Simulation summary

With HSE06, we obtain for CaGaAlSe₂S₂ (P2₁) ((010)-plane biaxial strain: +1.6%) a calculated minimum direct band gap of 2.419 eV.
Calculations on V₄AlZn₅ (P1) with PBEsol yield a bulk modulus B_0 of 137 GPa.
With PBEsol, we obtain for barium stannate (R-3c) (remark: doubtful) a static dielectric constant ε_0 of 22.2. Experiment gives BaSnO3 (Pm-3m) a static permittivity of 18 (298 K, at 2.5 MHz).
Calculations on CuNiGe4 (R-3m) with r2SCAN yield a lowest q = 0 optical phonon frequency ν_opt (minus sign if imaginary) of 60.38 cm-1.
With rVV10, we obtain for VZr₂S₃Se₃ (P3m1) a ΔE_f of -1.26 eV/atom.
With r2SCAN, we obtain for FeCo₄Pd (P3m1) a mean atomic volume of 11.8 Å³/atom.
Calculations on Ti2WSi6 (C222) with rSCAN (remark: doubtful: it includes the strain energy of another functional's geometry) yield a ΔE_f of -0.46 eV/atom.
Calculations on B2SbAs (P-4m2) with HSE06 (remark: doubtful: it includes the strain energy of another functional's geometry) yield a ΔE_mix vs. F-43m BAs and F-43m BSb of 68.19 meV/atom.